Computed values

CrB4 (Immm), r2SCAN structure, axes a < b < c
functional: LAK
remark: the lattice has imaginary phonons at 295 K in one or more functionals
⟨vF⟩: 4.94 ×10⁵ m/s

Na (P63/mmc), r2SCAN structure
functional: LAK
⟨vF⟩: 11.2 ×10⁵ m/s

InNbS2 (P-6m2), r2SCAN lattice parameters and atomic positions
functional: r²SCAN
⟨vF⟩: 5.22 ×10⁵ m/s

Hg2AsF6 (C2/m), r2SCAN structure, axes a < c < b
functional: GGA-PBEsol
remark: without dispersion, so weakly bound layers or chains may lie too far apart
⟨vF⟩: 12.1 ×10⁵ m/s

HfAuGa (P-6m2), r2SCAN lattice parameters and atomic positions
functional: LAK
⟨vF⟩: 4.63 ×10⁵ m/s

Mo3Re2C (P4132), r2SCAN lattice parameters and atomic positions
functional: r2SCAN + SOC
⟨vF⟩: 1.67 ×10⁵ m/s

lanthanum diiodide (I4/mmm), r2SCAN lattice parameters and atomic positions
functional: r2SCAN + SOC
remark: without dispersion, so weakly bound layers or chains may lie too far apart
⟨vF⟩: 4.78 ×10⁵ m/s

Li2CuSn2 (I41/amd), r2SCAN lattice parameters and atomic positions
functional: LAK
⟨vF⟩: 9.15 ×10⁵ m/s

Rh3P2 (P-4m2), r2SCAN structure
functional: r2SCAN + SOC
remark: the lattice has imaginary phonons at 295 K in one or more functionals
⟨vF⟩: 4.22 ×10⁵ m/s

Zr7As4 (C2/m), r2SCAN-optimized geometry with lattice parameters b < c < a
functional: GGA-PBEsol
⟨vF⟩: 2.31 ×10⁵ m/s

dirhodium phosphide (Fm-3m), r2SCAN lattice parameters and atomic positions
functional: r2SCAN + SOC
⟨vF⟩: 9.11 ×10⁵ m/s

LaRu2As2 (I4/mmm), r2SCAN lattice parameters and atomic positions
functional: HSE
⟨vF⟩: 6.65 ×10⁵ m/s

cubic Laves phase Al2Lu (Fd-3m), r2SCAN lattice parameters and atomic positions
functional: r²SCAN
⟨vF⟩: 5.44 ×10⁵ m/s

Ta3B2 (P4/mbm), r2SCAN lattice parameters and atomic positions
functional: GGA-PBEsol
⟨vF⟩: 6.65 ×10⁵ m/s

Li2Ca (Fd-3m), r2SCAN lattice parameters and atomic positions
functional: HSE
⟨vF⟩: 8.64 ×10⁵ m/s

SrAg2Si2 (I4/mmm), r2SCAN structure
functional: r²SCAN
⟨vF⟩: 9.04 ×10⁵ m/s

Ti3Rh2In3 (P-62m), r2SCAN lattice parameters and atomic positions
functional: GGA-PBEsol
⟨vF⟩: 2.97 ×10⁵ m/s

Sc3RhC4 (C2/m), r2SCAN-optimized geometry with lattice parameters c < a < b
functional: r2SCAN + SOC
⟨vF⟩: 3.44 ×10⁵ m/s

MoCoB (Pnma), relaxed using the r2SCAN functional, b the shortest axis and c the longest
functional: HSE
⟨vF⟩: 3.89 ×10⁵ m/s

CaPtSi (Pnma), relaxed using the r2SCAN functional, b the shortest axis and c the longest
functional: GGA-PBEsol
⟨vF⟩: 5.39 ×10⁵ m/s

B33 HfNi, r2SCAN-optimized geometry with lattice parameters a < c < b
functional: LAK
⟨vF⟩: 4.27 ×10⁵ m/s

Nb2Se (C2/m), r2SCAN structure, axes b < c < a
functional: r2SCAN + SOC
⟨vF⟩: 3.00 ×10⁵ m/s

half-Heusler NiZnSb, r2SCAN lattice parameters and atomic positions
functional: HSE
⟨vF⟩: 11.2 ×10⁵ m/s

naldrettite (Pd2Sb), r2SCAN-optimized geometry with lattice parameters a < c < b
functional: GGA-PBEsol
⟨vF⟩: 5.35 ×10⁵ m/s

metallic silver, r2SCAN lattice parameters and atomic positions
functional: r²SCAN
⟨vF⟩: 15.1 ×10⁵ m/s

Zr2CuGe4 (Cmcm), r2SCAN-optimized geometry with lattice parameters c < a < b
functional: GGA-PBEsol
⟨vF⟩: 5.55 ×10⁵ m/s

Au3Cd (Pm-3m), r2SCAN lattice parameters and atomic positions
functional: GGA-PBEsol
⟨vF⟩: 12.5 ×10⁵ m/s

fcc La (Fm-3m), r2SCAN structure
functional: r2SCAN + SOC
remark: the structure isn't fully relaxed; the lattice has imaginary phonons at 295 K in one or more functionals
⟨vF⟩: 4.77 ×10⁵ m/s

YOsB2 (Pnma), relaxed using the r2SCAN functional, b the shortest axis and c the longest
functional: r²SCAN
⟨vF⟩: 2.36 ×10⁵ m/s

Ta2N (P-31m), r2SCAN structure
functional: LAK
⟨vF⟩: 5.63 ×10⁵ m/s

shandite-type Pd3Tl2S2, r2SCAN lattice parameters and atomic positions
functional: HSE
⟨vF⟩: 5.43 ×10⁵ m/s

BaMg2 (P63/mmc), r2SCAN lattice parameters and atomic positions
functional: GGA-PBEsol
⟨vF⟩: 3.82 ×10⁵ m/s